| Compound | Space group | Case | Theory | Remark | Calculated bandgap energy [eV] | experimental value |
|---|---|---|---|---|---|---|
| AlMo | R-3m | - | hybrid DFT (HSE06) | - | 0.0 | - |
| rhombohedral Al7P4Sb3 | R3 | -2% biaxial strain in the (11-20) plane | mBJ | - | 1.7 | - |
| tetragonal ScPt5Sb | P4/mmm | +2.4% uniaxial strain along [100] | hybrid DFT (HSE06) | - | 0.0 | - |
| monoclinic In3Ga2AlP6 | Pm | +4.5% shear strain between [010] and [100] | DFT-PBEsol | - | 1.0 | - |
| trigonal TiRuBr6 | P-31m | +1% biaxial strain in the (0001) plane, other dimensions held | DFT (LDA) | - | 0.6 | - |
| tetragonal PbCaSn2O6 | P4/mmm | - | DD-r²SCANH | - | 4.2 | - |
| monoclinic Pd3PtNi6 | Cm | Cm order with 41% unlike pairs | hybrid DFT (HSE06) | - | 0.0 | - |
| orthorhombic CCl2F3I | Cmce | - | HLE16 | - | 2.3 | - |
| plattnerite (PbO2) | - | +3% shear strain between [001] and [110] | DFT (r2SCAN) | - | 0.0 | unstrained PbO2 (β, P42/mnm): optical gap = 1.7 eV |
| orthorhombic TaMoIrRh | Pmmm | - | rev-vdW-DF2 | - | 0.0 | - |
| rhombohedral In2AlGaSe6 | R3m | - | DFT (LDA) | - | 0.4 | - |
| tetragonal Mg4Pt3Hg | P4/mmm | - | DFT-PBEsol | - | 0.0 | - |
| triclinic C4N5S3 | P-1 | at 4 GPa | rev-vdW-DF2 | - | 0.0 | - |
| orthorhombic KCa2BiO5 | Immm | - | DD-PBE0 | - | 3.9 | - |
| monoclinic Ti4SnS10 | C2/m | +3.6% biaxial strain in the (001) plane | r²SCAN+D3(BJ) | - | 0.5 | - |
| NaPtTl2F6 | I4/mmm | - | DFT (r2SCAN) | - | 0.0 | - |
| ilmenite NiTiO3 | R-3 | at 8 GPa | WC | - | 0.9 | - |
| TiNiGe | P-62m | at 20 GPa | hybrid DFT (HSE06) | - | 0.0 | - |
| cubic Ba3SrPo4 | Pm-3m | - | TASK | - | 2.9 | - |
| TiNb5Ir2 | P-4m2 | - | DFT (r2SCAN) | - | 0.0 | - |
| MoTi2S4Se2 | P-3m1 | on the lattice of MoSn2S4Se2 | vdW-DF-cx | - | 0.0 | - |
| monoclinic Sr2CoN2O8 | C2/m | at 4 GPa | DFT-PBEsol | doubtful: the gap is so narrow that the bands may be crossed or inverted | 0.1 | - |
| Ta2Ru3 | C2/m | - | DFT (r2SCAN) | - | 0.0 | - |
| orthorhombic Zr5In3 | Cmmm | - | HSE12s | - | 0.0 | - |